DFT results

compound & case & functional & remark & result \\
\hline
H-passivated Si(111) (one H per top-layer Si) after substitution of Br for H at 5.2 nm⁻² & recoil ejection of SiBr from the surface, kick along the outward normal to the group SiBr as a whole, which has 3 Si-Si bonds to the surface and whose Si lies 2.23 Å below the highest atom, 1.15 nm² cell at 0 K & r²SCAN+rVV10 on r²SCAN geometries & the same calculation in r2SCAN missed its lab check on differences between elements' cohesive energies & frozen-fragment dissociation energy for loss of neutral SiBr 6.46 eV \\
Si0.5Ge0.5(100)-(2×1), with one Cl on each dimer atom & recoil ejection of Cl from the surface, kick along the outward normal to the Cl atom, which has 1 Cl-Si bond to the surface and lies 0.11 Å below the highest atom, 1.22 nm² cell at 0 K & HSE06 on r²SCAN geometries & not checked against measurements & frozen-geometry removal energy E$_{rem}$ of neutral Cl 4.07 eV \\
rearranged form of amorphous SiO2 with OH & recoil ejection of H from the surface, kick along the outward normal to the H atom, which has 1 H-O bond to the surface and is outermost, 1.45 nm² cell at 0 K & HSE06 on r²SCAN geometries & not checked against measurements; a learned potential made the glass & frozen-geometry removal energy E$_{rem}$ of neutral H 5.52 eV \\